Calculated properties

Formula, Theory, Remark, Result
"lone S ad-atom directly on AlN(10-10), with no layer in between", transition-state theory on PBEsol with r²SCAN+rVV10's prefactor, the same calculation in r2SCAN+rVV10 missed its lab check on barriers; assumes that the spin changes freely along the path, k_hop per path along the easiest direction (T = 25 °C) 7.9e-14 s⁻¹; k_hop per path along the easiest direction (T = 100 °C) 1.5e-08 s⁻¹; k_hop per path along the easiest direction (T = 250 °C) 0.015 s⁻¹; k_hop per path along the easiest direction (T = 400 °C) 33 s⁻¹
individual N atom on the (100) surface of Ni, transition-state theory on RPBE, the same calculation in r2SCAN+rVV10 missed its lab check on barriers, k_hop per path along the easiest direction (T = 25 °C) 3.4e-11 s⁻¹; k_hop per path along the easiest direction (T = 100 °C) 1.6e-06 s⁻¹; k_hop per path along the easiest direction (T = 250 °C) 0.33 s⁻¹; k_hop per path along the easiest direction (T = 400 °C) 290 s⁻¹
Mg monomer on monolayer MoSe2, transition-state theory on PBEsol with r²SCAN+rVV10's prefactor, "the same calculation in r2SCAN+rVV10 missed its lab check on barriers; only a scale, as the barrier is under 3 kT", k_hop per path along the easiest direction (T = 100 °C) 2.4e+11 s⁻¹; k_hop per path along the easiest direction (T = 250 °C) 5.4e+11 s⁻¹; k_hop per path along the easiest direction (T = 400 °C) 8.5e+11 s⁻¹
single Ti atom adsorbed on TiN(111) with a monolayer of NH in the positions the next N layer would occupy, transition-state theory on RPBE, "the same calculation in r2SCAN+rVV10 missed its lab check on barriers; it has partly or wholly broken a bond of the surface; an idealized termination; the prefactor is assumed, and may be tenfold off", k_hop per path along the easiest direction (T = 25 °C) 6.2e-12 s⁻¹; k_hop per path along the easiest direction (T = 100 °C) 5.2e-07 s⁻¹; k_hop per path along the easiest direction (T = 250 °C) 0.23 s⁻¹; k_hop per path along the easiest direction (T = 400 °C) 330 s⁻¹
single Co adatom on 1.5% biaxially tensile-strained Ir(111), transition-state theory on PBEsol with r²SCAN+rVV10's prefactor, not checked against measurements, k_hop per path along the easiest direction (T = 25 °C) 3e+06 s⁻¹; k_hop per path along the easiest direction (T = 100 °C) 4.7e+07 s⁻¹; k_hop per path along the easiest direction (T = 250 °C) 1.1e+09 s⁻¹; k_hop per path along the easiest direction (T = 400 °C) 6e+09 s⁻¹
individual Si atom on the (0001) surface of Hf, transition-state theory on PBEsol, the same calculation in r2SCAN+rVV10 missed its lab check on barriers, k_hop per path along the easiest direction (T = 25 °C) 2.9e+09 s⁻¹; k_hop per path along the easiest direction (T = 100 °C) 1.3e+10 s⁻¹; k_hop per path along the easiest direction (T = 250 °C) 7e+10 s⁻¹; k_hop per path along the easiest direction (T = 400 °C) 1.8e+11 s⁻¹
single Co adatom on Ni-substituted Cu(111) (Ni in 1/4 of the top layer), transition-state theory on r²SCAN+rVV10, not checked against measurements; the added element's arrangement is assumed, k_hop per path along the easiest direction (T = 25 °C) 1.2e+07 s⁻¹; k_hop per path along the easiest direction (T = 100 °C) 1.4e+08 s⁻¹; k_hop per path along the easiest direction (T = 250 °C) 2.2e+09 s⁻¹; k_hop per path along the easiest direction (T = 400 °C) 1e+10 s⁻¹
a single Os adatom on Au(111), transition-state theory on r²SCAN+rVV10, this method missed its lab check on barriers, k_hop per path along the easiest direction (T = 25 °C) 1.3e+10 s⁻¹; k_hop per path along the easiest direction (T = 100 °C) 3.6e+10 s⁻¹
a single Ti adatom on bare α-Al2O3(0001), transition-state theory on r²SCAN+rVV10, this method missed its lab check on barriers, k_hop per path along the easiest direction (T = 25 °C) 0.00011 s⁻¹; k_hop per path along the easiest direction (T = 100 °C) 0.26 s⁻¹; k_hop per path along the easiest direction (T = 250 °C) 1800 s⁻¹; k_hop per path along the easiest direction (T = 400 °C) 250000 s⁻¹
individual Nb atom on the (110) surface of Ta, transition-state theory on r²SCAN+rVV10, this method missed its lab check on barriers; functionals disagree on its spin, k_hop per path along the easiest direction (T = 25 °C) 240000 s⁻¹; k_hop per path along the easiest direction (T = 100 °C) 6.1e+06 s⁻¹; k_hop per path along the easiest direction (T = 250 °C) 2.5e+08 s⁻¹; k_hop per path along the easiest direction (T = 400 °C) 1.9e+09 s⁻¹
Zr on 1L 1T-ZrS2 (one adsorbed atom), transition-state theory on PBEsol with r²SCAN+rVV10's prefactor, the same calculation in r2SCAN+rVV10 missed its lab check on barriers, k_hop per path along the easiest direction (T = 25 °C) 1.5e-05 s⁻¹; k_hop per path along the easiest direction (T = 100 °C) 0.047 s⁻¹; k_hop per path along the easiest direction (T = 250 °C) 470 s⁻¹; k_hop per path along the easiest direction (T = 400 °C) 77000 s⁻¹
"Al adatom on graphene, biaxial tensile strain ε = 3%, single-adatom limit", transition-state theory on PBEsol with r²SCAN+rVV10's prefactor, the same calculation in r2SCAN+rVV10 missed its lab check on barriers, k_hop per path along the easiest direction (T = 25 °C) 7e+09 s⁻¹; k_hop per path along the easiest direction (T = 100 °C) 2.2e+10 s⁻¹; k_hop per path along the easiest direction (T = 250 °C) 8.1e+10 s⁻¹